[r2SCAN+rVV10] beta-ZrSi [Cmcm], Pt substituting for Si, 1 in 12: density of states N(E) averaged over approximately EF ± 0.4 eV = 0.415 states/eV per atom
[r2SCAN meta-GGA] Ag3SbTe4 [Pmn21], tin-on-antimony substitution (Sn_{Sb}), 1 out of 4: a-axis length = 9.000 Å, b lattice parameter = 7.840 Å, unit-cell edge length c = 7.492 Å, mean dopant-site bond length (CN = 4) = 2.780 Å, lattice volume change on a per-atom basis = -0.415 %
[DFT (PBEsol)] barium zirconate (BaZrO3) [Imma], tantalum-on-zirconium substitution (Ta_{Zr}), 1 out of 8 (remark: doubtful: the cell's symmetry or starting geometry may have kept it from a lower structure): a-axis length = 5.891 Å, b lattice parameter = 8.342 Å, unit-cell edge length c = 5.891 Å
[r2SCAN+rVV10] A15 trichromium silicide, iridium-on-chromium substitution (Ir_{Cr}), 1 out of 24: density of states N(E) averaged over approximately EF ± 0.4 eV = 0.694 states/eV per atom
[DFT (PBEsol)] cubic perovskite BaMoO3, potassium-on-barium substitution (K_{Ba}), 1 out of 8 (remark: doubtful): substitution energy = 1.7 eV
[r2SCAN meta-GGA] In4GaAs2N3 [C2/m]: N–neighbour distance averaged over the 6 closest atoms = 2.395 Å, As–neighbour distance averaged over the 6 closest atoms = 2.875 Å
[DFT-LDA] RbBr4 [P1], Ba substituting for Rb (9-fold site), 1 in 6: M_tot per cell = 1 μ_B, maximum site-projected spin moment = 0.181 μ_B
[PET-OMat-S+D3(BJ) (machine-learned potential)] In3GaS6 [P1]: E_form = -0.7 eV atom⁻¹
[HISS] LaRuIrAsP [C2221]: cell volume per atom = 18 A^3/atom
[r2SCAN+SOC] Rh6B2Sn3Bi2 [P-62m], neutral boron-site vacancy (V_{B}) (site 2 of 2), 26-atom supercell: density of states N(E) averaged over approximately EF ± 0.4 eV = 0.400 states/eV per atom
[r2SCAN meta-GGA] Co4ZrNbGe4 [Cmmm]: transverse wave speed cT in a polycrystalline solid = 3.231 km/s, elastic Debye temperature θD = 445.3 K
[HISS] yttrium bromide (YBr3) [R-3], two-dimensional (2D) nanosheet, 1L: electron effective mass = 1.11 m₀
[DFT-LDA] SiBiTe3 [R-3], two-dimensional (2D) nanosheet, 3-layer slab: ionization potential (IP) = 5.0 eV
[PBEsol+DMFT] V3AsN(110) slab [Cmcm], 5.9 Å thin film: largest lasting magnetic moment of any d shell in the paramagnetic regime = 0.674 μ_B, maximum equal-time d-shell moment = 2.039 μ_B, quasiparticle mass enhancement = 1.494
[r2SCAN+D3(BJ)-ATM] BaCaCdSb2(100) slab [Cmc21], 4.7 Å thin film: calculated minimum direct band gap = 1.160 eV
[HSE06 hybrid DFT] MgYRh [P31m], zirconium-on-yttrium substitution (Zr_{Y}), 1 out of 9 (remark: doubtful: it includes the strain energy of another functional's geometry): substitution energy = 0.6 eV
[DFT (PBEsol)] β-sodium borohydride [P42/nmc]: cell volume per atom = 9 A^3/atom
[DFT (PBEsol)] L12 NbIr3, copper-on-niobium substitution (Cu_{Nb}), 1 out of 8: substitution energy = 3.2 eV
[PET-OMat-S (machine-learned potential)] YHf2N3 [Immm], neutral nitrogen-site vacancy (V_{N}) (site 1 of 2), supercell size: 30 atoms, reference: pure elements: formation enthalpy = 3.7 eV
[DFT-LDA] SrAuAs [P63/mmc], S substituting for As, 1 in 8 (remark: doubtful: it includes the strain energy of another functional's geometry): substitution energy = 0.1 eV
[HSE06 hybrid DFT] V4AgTe8 [I-4m2], sulfur-on-tellurium substitution (S_{Te}) (4-fold site), 1 out of 16 (remark: doubtful: the cell isn't fully relaxed): density of states N(E) averaged over approximately EF ± 0.4 eV = 0.303 states/eV per atom, spin polarisation in the vicinity of the Fermi level = 12.14 %, M_tot per cell = 14.11 μ_B, maximum site-projected spin moment = 2.066 μ_B
[HSE06 hybrid DFT] Sc6MoAs2 [P-62m], Ta substituting for Sc (12-fold site), 1 in 18: substitution energy = 0.6 eV
[r2SCAN meta-GGA] Sc2IrCu [P4/mmm], neutral iridium-on-copper antisite defect (Ir_{Cu}), 32-atom supercell: average outward displacement of the defect's nearest neighbors = -0.011 Å, largest atomic shift in the host crystal = 0.012 Å
[r2SCAN+D3(BJ)] scandium oxychloride (ScOCl) [Pmmn], two-dimensional (2D) nanosheet, 3-layer slab: ionization potential (IP) = 8.7 eV
[PET-OMat-S (machine-learned potential)] Pb4SnSe4Te [Cm], neutral Pb vacancy (site 4 of 4), 30-atom cell, from the pure elements: formation enthalpy = 1.4 eV
[HSEsol] HfIr6Si4 [P-6m2], neutral Ir vacancy (11-fold site), 33-atom cell: density of states N(E) averaged over approximately EF ± 0.4 eV = 0.228 states/eV per atom
[r2SCAN+D3(BJ)-ATM] CuSe2Cl [P21/c]: cell volume per atom = 24 A^3/atom
[HSE06 hybrid DFT] PdNiSn2 [P-3m1], (11-20) surface, 8.0 Å film: E_vac − EF = 4.4 eV
[DFT-LDA] ScInAl [P-6m2], (11-20) surface, 9.3 Å film: E_vac − EF = 4.3 eV
[r2SCAN+rVV10] tetradymite-type Sb2SeTe2 [R-3m], aluminum-on-antimony substitution (Al_{Sb}), 1 out of 14: a-axis length = 4.185 Å, unit-cell edge length c = 30.50 Å, mean dopant-site bond length (CN = 6) = 2.733 Å, lattice volume change on a per-atom basis = -1.116 %
[SCAN] Sr4Ir4Ga2SiGe [I4mm]: density of states N(E) averaged over approximately EF ± 0.4 eV = 0.449 states/eV per atom
[HSE06 hybrid DFT] GaAl2N3 [C2/m], carbon-on-nitrogen substitution (C_{N}) (site 1 of 4), 1 out of 18: substitution energy = 4.6 eV